Computed values

MoO$_3$ [Pna2$_1$] / r2SCAN meta-GGA (remark: signs depend on the cell's orientation) / SHG coefficient d$_{33}$ -11.4 pm/V / SHG coefficient d$_{32}$ 2.07 pm/V / SHG coefficient d$_{31}$ 0.61 pm/V
KBiTe$_2$ [R$\bar{3}$m], T/K = 300 / r2SCAN+rVV10 / lattice thermal conductivity κ$_L$ of an individual 100 nm crystallite along the a axis 1.6 W/(m K) / b-axis lattice thermal conductivity of a single 100 nm grain 1.6 W/(m K) / c-axis lattice thermal conductivity of a single 100 nm grain 1.1 W/(m K)
trigonal BiPtSbO₆ [P3̄1c, trigonal], holes / r2SCAN with spin–orbit coupling / thermopower at 900 K for a doping level of 1e+18 cm⁻³ 768 μV/K / thermopower at 900 K for a doping level of 1e+19 cm⁻³ 572 μV/K / thermopower at 900 K for a doping level of 1e+20 cm⁻³ 373 μV/K / thermopower at 900 K for a doping level of 1e+21 cm⁻³ 175 μV/K
K4Ru2OCl10 [I4/mmm] / r2SCAN+rVV10 / avg. on-site spring constant k of K 27 N/m / avg. on-site spring constant k of Ru 435 N/m / avg. on-site spring constant k of O 412 N/m / avg. on-site spring constant k of Cl 83 N/m